First-principles data

hydroxylated α-Al2O3(0001) slab bearing 15.3 bridging OH per square nanometer of surface, band of the O-H stretch of weakly hydrogen-bonded OH bonded to two Al (the lower in wavenumber of 2 such; one mode per cell) at the reacting site before the step O-SiMe3* + AlMe3 → O-AlMe2* + SiMe4 (earlier: SiMe3(NMe2) binds at O-H and loses NMe2 as HNMe2), in-plane cell area of 1.4 nm²
functional: GGA-PBEsol
mean length of the stretching bonds: 0.969 Å

amorphous-phase Si4O5N2, reaction Si-N + HBr → Si-Br + H-N of one molecule with one Si-N bond, one site selected as typical, initial bond length 1.73 Å, attacked Si linked to 2 O and 2 N, leaving-group N to 3 Si at 107° and 129° to the bond being broken
functional: rev-vdW-DF2 on r2SCAN+rVV10 geometries
remark: not checked against measurements; a learned potential made the glass
energy of the molecule beside the bond before it reacts (relative to the free gas and the empty glass): -0.39 eV

titanium carbide (TiC) (No. 225), tin-for-carbon substitution
functional: optB86b-vdW on r2SCAN geometries
remark: not checked against measurements
solution energy (against bulk Sn and diamond): 6.51 eV

reaction between surface-bound MoBr4 and one hydrogen adatom that leaves MoBr3 and HBr adsorbed on the Si-terminated (10-11) face of hexagonal MoSi2
functional: optB88-vdW//rev-vdW-DF2
remark: this method puts whole depositions too far uphill; the surface itself rearranges
reaction energy (each species adsorbed separately): 0.97 eV

polar orthorhombic (Pca21) ZrO2 with Ce on 12.5% of the cation sites, clamped to the polar phase's (001) plane at +2% biaxial strain, in its own lowest orientation, one quasi-random Zr28Ce4O64 cell
functional: r²SCAN
remark: not checked against measurements
shortest edge of the pseudocubic cell: 5.066 Å
middle edge of the pseudocubic cell: 5.226 Å
longest edge of the pseudocubic cell: 5.429 Å

the reaction Rh(EtCp)(chd)* + H* → Rh(chd)* + EtCpH* on Rh(100), EtCpH: 1-ethylcyclopentadiene, chd: 1,3-cyclohexadiene
functional: optB88-vdW//rev-vdW-DF2
remark: this method puts whole depositions too far uphill
reaction energy (each species adsorbed separately): -2.10 eV

gas-phase protolysis SiH(CH3)3 + CH3C(O)OH → SiH(CH3)2(OC(CH3)(O)) + CH4
functional: ωB97M-V//ωB97X-D3(BJ)
Eckart tunneling factor at the highest transition state (100 °C): 3.3
Eckart tunneling factor at the highest transition state (200 °C): 2
Eckart tunneling factor at the highest transition state (300 °C): 1.6
Eckart tunneling factor at the highest transition state (400 °C): 1.4

H-terminated Ge(100)-(2×1), one H per dimer atom, after substituting F for 0.8 H per nm², surface area of 1.28 nm² per cell
functional: r2SCAN+rVV10
remark: from a provisional projection
mean F-Ge ICOHP (added F bonded to 1 Ge): -6.66 eV
mean F-Ge bond order ICOBI (added F bonded to 1 Ge): 0.65

cristobalite-like germanium diselenide (No. 122), tellurium-for-selenium substitution
functional: HSE
remark: a charge may not be stable
lowest stable charge: -2 e

m-hafnia, magnesium-fluorine pair (Mg_Hf–F_O), charge 0, spin 1/2, on the O site with 3 Hf at a mean 2.08 Å, about C1 symmetry, nucleus: F with 1 Mg at 2.07 Å and 2 Hf at 2.14 to 2.23 Å, part of the defect, 2.72 Å from the atom with the most spin
functional: HSE
remark: this charge is never the stable one; in a test radical the isotropic part was over 25% off the all-electron value
isotropic ¹⁹F hyperfine coupling a: 4.52 MHz
axial ¹⁹F hyperfine coupling b (A∥ = a + 2b): 6.68 MHz

h-BN (P63/mmc), O on N's site next to O on N's site, at the measured lattice, charge +1, spin 1/2, about Cs symmetry, nucleus: N with 3 B at 1.45 Å, 3.88 Å from the atom with the most spin, mean of 2 alike
functional: r2SCAN on HSE06 geometries
remark: in a test radical the isotropic part was over 25% off the all-electron value
isotropic ¹⁴N hyperfine coupling a: 0.84 MHz
axial ¹⁴N hyperfine coupling b (A∥ = a + 2b): 0.20 MHz

amorphous In-Ga-Zn oxide (In:Ga:Zn = 2:1:3), O atom (bonded to 2 In, 1 Ga and 1 Zn; to 1 In, 1 Ga and 1 Zn without the defect; 2.82 Å from the defect) at interstitial H (charge -1; as a hydroxyl; nearest metals Zn at 2.3 Å, Zn at 2.3 Å, Zn at 2.5 Å, Zn at 2.6 Å and Zn at 2.8 Å)
functional: HSE06 on r2SCAN geometries
remark: such values missed their lab check; a learned potential made the glass; metals trap two of the electrons, and in HSE06 such forms are almost never as stable as charge +1; includes a lasting rearrangement of the glass
quadrupole coupling C_Q of ¹⁷O: -4.39 MHz

a-InGaZnO (In:Ga:Zn = 1:4:1), In atom (bonded to 6 O; 3.94 Å from the defect) at an O vacancy holding one H (charge +1; as H on metal; the missing O was bonded to 2 Ga; nearest metals Ga at 1.8 Å, Ga at 2.4 Å, Zn at 2.7 Å, Ga at 2.9 Å and Zn at 3.0 Å)
functional: HSE06 on r2SCAN geometries
remark: such values missed their lab check, which had only other elements; a learned potential made the glass
quadrupole coupling C_Q of ¹¹⁵In: 269 MHz

gas-phase reaction between SiH2I2 and atomic Br yielding SiHI2 and HBr by abstraction
functional: PBE0-D3(BJ)//ωB97X-D3(BJ)
remark: the same calculation in ωB97M-V missed its lab check on activation energies; the saddle lies below the separated products
activation enthalpy at 298 K (from separated reactants, doublet path): -35.1 kJ/mol

unsupported 6-cation-layer Hf0.5Zr0.5O2 (010) slab cleaved from the antipolar Pbca phase, alternating Hf/Zr planes, NH replacing O at a coverage of 2 per 51 Å² per side, indexed to a 10.0 × 5.2 × 5.1 Å cell
functional: r2SCAN+rVV10
remark: not checked against measurements; sensitive to the arrangement of H
mean cation Bader charge in cation layer 1 (counted from the face with the higher vacuum level): 2.56 e
mean cation Bader charge in cation layer 2 (counted from the face with the higher vacuum level): 2.64 e
mean cation Bader charge in cation layer 3 (counted from the face with the higher vacuum level): 2.67 e
mean cation Bader charge in cation layer 4 (counted from the face with the higher vacuum level): 2.67 e
mean cation Bader charge in cation layer 5 (counted from the face with the higher vacuum level): 2.64 e
mean cation Bader charge in cation layer 6 (counted from the face with the higher vacuum level): 2.56 e

non-crystalline In-Ga oxide of metal composition In:Ga = 2:1, In atom (with a share of the trapped electrons; neighbours O at 2.14, 2.29, 2.37 and 2.49 Å; H at 2.03 Å; nearest metal Ga at 2.77 Å; 1.65 Å from the defect) at an O vacancy holding one H (charge -1; as H on metal; the missing O was bonded to 1 In and 2 Ga; nearest metals In at 1.7 Å, Ga at 1.9 Å, Ga at 2.4 Å, In at 3.2 Å and Ga at 3.4 Å)
functional: r²SCAN
remark: not checked against measurements; a learned potential made the glass; it may ionize in a larger cell; metals trap two of the electrons, and in HSE06 such forms are almost never as stable as charge +1; without the cell's charged background, about 0.2 eV higher per unit of positive charge; with the core hole its sign may differ
initial-state In 1s binding-energy shift (relative to its element's mean in the defect-free film): 0.36 eV
initial-state In 1s binding-energy shift (relative to the same atom without the defect): -0.02 eV

Al-terminated NiAl(100) with an adlayer of CO, in-plane cell area 1.0 nm²
functional: optB88-vdW//rev-vdW-DF2
remark: not checked against measurements
mean adsorption energy per adsorbate (negative if bound) (1.0 per nm²): -1.85 eV
mean adsorption energy per adsorbate (negative if bound) (3.0 per nm²): -1.74 eV
mean adsorption energy per adsorbate (negative if bound) (4.0 per nm²): -1.71 eV
mean adsorption energy per adsorbate (negative if bound) (5.0 per nm²): -1.55 eV
mean adsorption energy per adsorbate (negative if bound) (10.0 per nm²): -1.04 eV
mean adsorption energy per adsorbate (negative if bound) (12.1 per nm²): -0.97 eV

Al3 Hf1 (No. 139), freestanding (112) thin film (t = 1.88 nm), D0₂₂ (tI8) phase, 8-atomic-layer film, temperature 300 K, current flowing along [11-1]
functional: PBEsol on rescaled r2SCAN geometries
remark: not checked against measurements
ballistic conductance per width: 8.33 G₀/nm
ballistic conductance per cross-sectional area: 0.344 ×10¹⁵ S/m²
ratio to the bulk's ballistic conductance per area: 0.709
ratio to the bulk's conductivity (at the same constant relaxation time): 0.458

diamond cubic silicon (No. 227), tellurium-tin pair (Te_Si–Sn_Si), M_tot = 1 μ_B at q = +1, M_tot = 0 μ_B at q = 0
functional: HSE
remark: depends on the cell's size
transition level above valence band (+1/0): 1.03 eV
transition level below conduction band (+1/0): 0.11 eV

polar Pca2₁ phase of ZrO2 with 6.25 cat.% Ca and 12.5 cat.% Nb, zero stress, single Zr26Nb4Ca2O64 SQS, lowest-energy unconstrained switching path found, 32 f.u. reversed
functional: HSE06 on r2SCAN+rVV10 geometries
remark: not checked against measurements
switching barrier: 18.7 meV per formula unit

copper interstitial embedded in the layer of an unsupported 1T-PtSe2 monolayer
functional: rev-vdW-DF2
remark: the same atoms are lower as another defect; not checked against measurements
formation energy when neutral (from fcc Cu): 2.07 eV

4H-silicon carbide, scandium-boron pair (Sc_Si–B_Si), 4H structure, charge state 0, defect point group C1
functional: PBEsol at r2SCAN's lattice
mean distance from B to 2 C neighbours (for the defect's B): 1.643 Å

V_O + H near the SiO2/Si(001) interface, 5.3 Å from interface 1 on the amorphous SiO2 side
functional: HSE
remark: one site in one model; this method missed its lab check
isotropic Si-29 hyperfine coupling of the atom with the most spin (charge state 0): -1141.4 MHz

the aqueous cleavage of the Si-N bond of Si(NH2)(OH)2-N(SiH3)2 (a cluster model of silicon nitride) by F⁻ with NH4⁺, 3 further explicit waters, etchant at 1 mol/L, its parts already together, associative path
functional: r2SCAN-D4/SMD//B3LYP-D4
remark: this method missed its lab check
Gibbs energy of the reactant complex relative to the separated reactants (25 °C): 9.2 kJ/mol
Gibbs energy of the first transition state relative to the separated reactants (Si-F forms and H transfer, 25 °C): 40.4 kJ/mol
Gibbs energy of the first intermediate relative to the separated reactants (adduct, 25 °C): -3.9 kJ/mol
Gibbs energy of the second transition state relative to the separated reactants (Si-O forms and H transfer, 25 °C): 39.9 kJ/mol
Gibbs energy of the second intermediate relative to the separated reactants (adduct, 25 °C): 10.1 kJ/mol
Gibbs energy of the third transition state relative to the separated reactants (H transfer, 25 °C): 23.1 kJ/mol

the aqueous cleavage of the Si-O bond of Si(OSiH3)(OH)F-OSiH3 (a cluster model of SiO2) by water (helped by NH3), 3 further explicit waters, etchant at 1 mol/L, associative path
functional: ωB97M-V/C-PCM//B3LYP-D4
remark: this method missed its lab check
Gibbs energy of the reactant complex relative to the separated reactants (25 °C): 9.5 kJ/mol
Gibbs energy of the first transition state relative to the separated reactants (Si-O forms and H transfer, 25 °C): 44.4 kJ/mol
Gibbs energy of the intermediate relative to the separated reactants (adduct, 25 °C): 9.4 kJ/mol
Gibbs energy of the second transition state relative to the separated reactants (Si-O breaks, 25 °C): 53.5 kJ/mol
Gibbs energy of the product complex relative to the separated reactants (25 °C): 20.8 kJ/mol

rhombohedral LaAlO3 (R-3c), Ni on Al's site, net spin 1 μB at charge 0 and 2 μB at charge -1
functional: HSE
mass-weighted displacement ΔQ between the charge states (0/-1): 2.35 amu^½ Å
largest displacement of an atom between the charge states (0/-1): 0.14 Å

surface reaction cyclo[CH(SiH3)CHCHCHCH]* → cyclo[CH(SiH2)CHCHCHCH]* + H* over the Si-terminated (210) facet of HfSi (axes b < c < a)
functional: rev-vdW-DF2
remark: this method missed its lab check; the saddle has no imaginary mode on a rigid slab
activation barrier from the adsorbed reactant: 0.20 eV
energy of the transition state relative to the gas-phase reactant: -1.74 eV

gas-phase dissociative ionization e⁻ + Pt(OH)(dmap) → Pt(dmap) + OH⁺ + 2 e⁻, dmap: 1-dimethylamino-2-propoxo
functional: PBE0-D3(BJ)//ωB97X-D3(BJ)
remark: not checked against measurements
thermochemical threshold energy at 0 K: 16.93 eV

polar orthorhombic (Pca21) HfO2 with Si on 3.12% of the cation sites and Ce on 3.12% of the cation sites, stress-free, one quasi-random Hf30SiCeO64 cell
functional: r²SCAN
remark: not checked against measurements; uncertain, as one strain is very soft
Hill bulk modulus: 195 GPa
Hill shear modulus: 100 GPa

B- and P-doped silica glass with B:P:Si = 3:2:14 (simulated as Si28B6P4O75), reaction B-O + H2S → B-SH + H-O of one molecule with one B-O bond, in the reaction product of one representative 1.36 Å bond between the attacked B, bound to 3 O, and the leaving O, bridging 1 B and 1 Si at 137°
functional: r2SCAN+rVV10
remark: the glass is a bond-switching model; the attacked bond doesn't fully break
distance from the attacked B to the leaving O: 1.61 Å
distance from the attacked B to the molecule's S: 1.96 Å
distance from the molecule's S to the transferred H: 2.78 Å
distance from the leaving O to the transferred H: 1.02 Å

reaction Ru(acac)2(CO)2* → Ru(CH3C(O)CC(CH3)O)(acac)(CO)2* + H* on Al-terminated RuAl(100), acac: acetylacetonate
functional: harmonic transition-state theory on rev-vdW-DF2
remark: this method missed its lab check on barriers; the barrier may be far too high, as the path may not begin at the reactant's lowest pose
log10 of the forward rate constant in s⁻¹ (200 °C): -0.2
log10 of the forward rate constant in s⁻¹ (300 °C): 1.9
log10 of the forward rate constant in s⁻¹ (400 °C): 3.4

adsorbed F atom on the Ru(10-11) surface, 1.5 fluorine atoms per square nanometre, energetically most favourable site
functional: r2SCAN+rVV10 on rescaled rev-vdW-DF2 geometries
remark: the same calculation in rev-vdW-DF2 missed its lab check on pure metals
adsorption energy (F taken from gaseous HF minus ½ H2, negative if exothermic): -0.77 eV